Calculated properties

Q: What does HSE06 with spin–orbit coupling give for Ga₀.₅₆₂₅In₀.₄₃₇₅As/In₀.₄₃₇₅Al₀.₅Ga₀.₀₆₂₅As, coherently strained to (001)-oriented In₀.₃₇₅Al₀.₆₂₅As?
A: The electron barrier from the first layer into the second is 0.478 eV, the hole barrier from the first layer into the second is 0.273 eV, the theoretical first layer's gap is 0.719 eV and the theoretical second layer's gap is 1.47 eV.

Q: What does HSE06 with spin–orbit coupling give for Ga₀.₁₂₅In₀.₈₇₅As/In₀.₈₁₂₅Al₀.₀₆₂₅Ga₀.₁₂₅As, coherently strained to (001)-oriented InP?
A: The electron barrier from the first layer into the second is 0.0962 eV, the hole barrier from the first layer into the second is 0.0562 eV, the theoretical first layer's gap is 0.369 eV and the theoretical second layer's gap is 0.522 eV.

Task: estimate the HSE06 with spin–orbit coupling result for In₀.₃₁₂₅Ga₀.₆₈₇₅As₀.₁₈₇₅P₀.₈₁₂₅/GaP₀.₀₆₂₅As₀.₉₃₇₅, coherently strained to (001)-oriented GaAs.
Answer: electron barrier from the first layer into the second -0.138 eV, hole barrier from the first layer into the second -0.298 eV, theoretical first layer's gap 1.79 eV and theoretical second layer's gap 1.35 eV

Task: estimate the HSE06 with spin–orbit coupling result for CdSe/Cd₀.₅₆₂₅Mg₀.₄₃₇₅S₀.₅Se₀.₅, coherently strained to (001)-oriented Zn₀.₁₂₅Cd₀.₈₇₅Se.
Answer: electron barrier from the first layer into the second 0.559 eV, hole barrier from the first layer into the second 0.489 eV, theoretical first layer's gap 1.37 eV and theoretical second layer's gap 2.42 eV

Task: estimate the HSE06 with spin–orbit coupling result for In₀.₈₇₅Al₀.₁₂₅As₀.₇₅P₀.₂₅/In₀.₅Al₀.₃₁₂₅Ga₀.₁₈₇₅As, coherently strained to (001)-oriented In₀.₆₂₅Al₀.₃₇₅As.
Answer: electron barrier from the first layer into the second 0.176 eV, hole barrier from the first layer into the second 0.0307 eV, theoretical first layer's gap 0.828 eV and theoretical second layer's gap 1.03 eV

Task: estimate the HSE06 with spin–orbit coupling result for Cd₀.₈₁₂₅Zn₀.₁₈₇₅Se/Hg₀.₁₈₇₅Cd₀.₈₁₂₅S₀.₈₇₅Se₀.₁₂₅, coherently strained to (001)-oriented InP.
Answer: electron barrier from the first layer into the second -0.235 eV, hole barrier from the first layer into the second 0.390 eV, theoretical first layer's gap 1.46 eV and theoretical second layer's gap 1.61 eV

Task: estimate the a dielectric-dependent hybrid with spin–orbit coupling result for AgNbO₃/KNb₀.₇₅Ta₀.₂₅O₃, coherently strained to (001)-oriented AgNbO₃ (remark: this method failed a lab check: barrier for electrons).
Answer: electron barrier from the first layer into the second 0.00323 eV

Task: estimate the a dielectric-dependent hybrid with spin–orbit coupling result for SrHfO3/SrSnO3 on SrSnO3(001) (remark: this method failed a lab check: barrier for electrons).
Answer: electron barrier from the first layer into the second -2.26 eV